Compound  Symmetry  Case  Method  Remark  Result  experiment
ZnIn2GeN4  I-42m  -  r2SCAN, harmonic  -  minimum optical phonon frequency at q = 0 (r2SCAN, imaginary given as negative) 141 cm-1; r2SCAN frequency of the highest-lying Γ phonon before the LO-TO correction 698 cm-1; lowest phonon frequency at cell-doubling wave vectors from r2SCAN (negative values denote imaginary modes) 87 cm-1; r2SCAN most negative phonon frequency (0 if no imaginary modes) 0 cm-1; maximum phonon frequency (r2SCAN) 717 cm-1; average phonon frequency (r2SCAN) 369 cm-1  -
(110) tetragonal Ag₄Zr₃ surface  I4/mmm, #139  -  r2SCAN  -  surface energy γ 1.47 J m-2  -
monoclinic Co₃₂Ge₈Si₂₄B  Cm, #8  no spin  r2SCAN  -  average volume per atom 11.7 Å^3/atom  -
tetragonal AlHg₂AgTe₄  I-42m, #121  -  r2SCAN  -  rigidity modulus 15 GPa; modulus of elasticity 41 GPa  -
cubic ordered Ga₀.₈₇₅Al₀.₁₂₅As  F-43m, #216  -  derived from a search for surface states (r2SCAN+rVV10)  -  bulk bandgap retention at the surface with a semilocal functional 100 %  -
(130) orthorhombic InZr₄N₂ surface  Cmcm, #63  -  r2SCAN  -  workfunction 3.58 eV  -
(221) orthorhombic SnTi₃ surface  Cmcm, #63  -  r2SCAN  -  surface energy γ 1.64 J m-2  -
PrGeBi  Cmcm  (021) surface  r2SCAN+rVV10  -  workfunction 4.30 eV  -
monoclinic Ga₂Ca₃P₄  C2/c, #15  -  r2SCAN  -  crystallographic density D_x 3.18 g/cm^3; E_compound − E_competing phases -3 meV per atom; atomisation energy per atom 3.88 eV/atom  density = 3.174 g/cm³ (monoclinic, single crystal, 200 K, X-ray density)
rhombohedral HgSrO₂  R-3m, #166  -  HSE06  -  calculated bandgap 4.02 eV  -
sodalite-type WAl₆Sr₄O₁₆  I-43m, #217  -  r2SCAN+U ΔSCF, scaled to measurement  in a strongly distorted host  estimated lowest 4f→5d absorption energy of Ce³⁺ 3.73 eV  -
(112) double perovskite CuSr₂TeO₆ surface  -  -  r2SCAN+U+rVV10  -  surface energy γ 1.34 J m-2  -